First-principles data

* LaMg₅Ni₂ (#71): DFT (r2SCAN) modulus of rigidity 22 GPa, modulus of elasticity in tension 58 GPa
* B2 CoGa (Pm-3m): DFT (r2SCAN) modulus of rigidity 93 GPa, modulus of elasticity in tension 238 GPa
* CaPdIn₅ (#123): DFT (r2SCAN) modulus of rigidity 27 GPa, modulus of elasticity in tension 70 GPa
* ordered ZnSe₀.₅S₀.₅ (#156): r²SCAN+rVV10 modulus of rigidity 32 GPa, modulus of elasticity in tension 83 GPa
* NaAuPb₂ (#63): DFT (r2SCAN) modulus of rigidity 8 GPa, modulus of elasticity in tension 23 GPa
* HgCdOSe (#29): DFT (r2SCAN) modulus of rigidity 14 GPa, modulus of elasticity in tension 39 GPa
* cubic PbHfO3 (Pm-3m): r²SCAN+rVV10 modulus of rigidity 96 GPa, modulus of elasticity in tension 245 GPa
* PrCd₂Sb (#123): r²SCAN+rVV10 modulus of rigidity 28 GPa, modulus of elasticity in tension 73 GPa